Simulation summary

SnHfSr3O7 (space group I4mm, No. 107); DFT-HSE06; calculated smallest direct gap 5.090 eV
ScCd2CuTe4 (space group Ama2, No. 40); B3PW91; calculated band gap Eg 2.14 eV
ZrGeO4 (space group P-4m2, No. 115); HSE06@PBE; calculated smallest direct gap 2.610 eV
ZnPb4Se4Te (space group I4mm); HLE17; calculated smallest direct gap 1.193 eV